compound, symmetry, case, functional, remark, "effective mode energy in charge state +1, one-dimensional +1/0 configuration coordinate [meV]", "E_rel (q = 0, from the q = +1 geometry) [eV]", "SHR in charge state 0, from the geometry of charge state +1", "effective mode energy in charge state 0, one-dimensional +1/0 configuration coordinate [meV]", photoluminescence linewidth at 0 K for recombination of a conduction-band electron with the defect in charge state +1 [eV]
monoclinic hafnium oxide, "P21/c, monoclinic", "F at an interstitial site, net spin 2 μB at charge +1 and 1 μB at charge 0, in a metastable form at charge +1", HISS, the same atoms are lower as another defect; such values missed their lab check, 26, 1.43, 45, 28, 0.54